First-principles data

According to r2SCAN+D3(BJ), Cu2ZnGeS2Te2 [Fmm2] has a N(E) within ~0.4 eV of E_F of 0.109 states/eV per atom.